Within r²SCAN, O<sub>7</sub>TaY<sub>3</sub> in #20 is found to have a formation enthalpy of -3.8 eV/atom.
Within r²SCAN, AlCCo<sub>2</sub>Y in #63 is found to have a formation enthalpy of -0.4 eV/atom.
Within r²SCAN+D3(BJ)-ATM, a 2D slab of Ga<sub>5</sub>InSSe<sub>5</sub> in #8 (1-layer-thick film) is found to have a formation enthalpy of -0.7 eV/atom.
La6CoRhC8 in P-1 was studied in MACE-MPA-0 (machine-learned potential), where its formation enthalpy equals -0.3 eV/atom.
Pt<sub>5</sub>Sc<sub>2</sub>Zn in #55 was studied in OFR2 (remark: doubtful: it includes the strain energy of another functional's geometry), where its formation enthalpy equals -1.1 eV/atom.
CuPd<sub>3</sub>Pt<sub>2</sub> in #123 was studied in HSE06 (remark: doubtful: it includes the strain energy of another functional's geometry), where its formation enthalpy equals -0.1 eV/atom.
Ca2Sn2AsP in P4mm was studied in PET-OMAD-S (machine-learned potential), where its formation enthalpy equals -0.8 eV/atom.
Within PBEsol, Al<sub>3</sub>NiPt in #156 is found to have a formation enthalpy of -0.8 eV/atom.
CuLuSe<sub>3</sub>Sr in #63 was studied in r²SCAN, where its formation enthalpy equals -1.8 eV/atom.
AlGaPZr<sub>6</sub> in #174 was studied in N12, where its formation enthalpy equals -0.8 eV/atom.
wolframite-type magnesium tungstate was studied in WC (remark: doubtful: it includes the strain energy of another functional's geometry), where its formation enthalpy equals -2.5 eV/atom. Experiment gives it a formation enthalpy of -345.2 kcal/mol (298 K).
Within PET-OMAD-S (machine-learned potential), Ag<sub>2</sub>GeHgTe<sub>4</sub> in #82 is found to have a formation enthalpy of 0.0 eV/atom.